Computed values

crystal  case  method  remark  result
Y2O3  Cu migration by the interstitial mechanism, bixbyite, charge +1  CCSD(T) embedded in RPA+  The test that the top is a first-order saddle didn't settle; this method missed its lab check  ΔEm for three-dimensional migration 0.81 eV
rock salt SrO  diffusion of interstitial Sr, ion charge: 2, path: the easiest  HSE06 on a learned potential's paths  -  migration energy ΔEm 0.46 eV
BeO  diffusion of O-site N via O vacancies, wurtzite, q = -1  r2SCAN  At the highest saddle the closed shell isn't the lowest electronic state; this method missed its lab check  migration barrier in the (0 0 1) plane 5.31 eV
TiO₂  diffusion of interstitial Ag, anatase, q = +2, unpaired electrons: 1  r2SCAN  this method missed its lab check  ΔEm for three-dimensional migration 0.98 eV